Computed values

Calculations on a single Cu adatom at a B step (with a triangular microfacet) of Pd(111) with transition-state theory on RPBE with PBEsol's prefactor (remark: the same calculation in r2SCAN+rVV10 missed its lab check on barriers; the slab's magnetism may be an artefact) yield a rate per path of descending the step by a hop (25 °C) of 16000 s⁻¹, a rate per path of descending the step by a hop (100 °C) of 700000 s⁻¹, a rate per path of descending the step by a hop (250 °C) of 5.2e+07 s⁻¹ and a rate per path of descending the step by a hop (400 °C) of 5.7e+08 s⁻¹. With transition-state theory on PBEsol, we obtain for a single Pd adatom at a close-packed step on vicinal V(110) (remark: the same calculation in r2SCAN+rVV10 missed its lab check on barriers) a rate per path of descending the step by a hop (25 °C) of 7e-08 s⁻¹, a rate per path of descending the step by a hop (100 °C) of 0.00056 s⁻¹, a rate per path of descending the step by a hop (250 °C) of 16 s⁻¹ and a rate per path of descending the step by a hop (400 °C) of 4600 s⁻¹.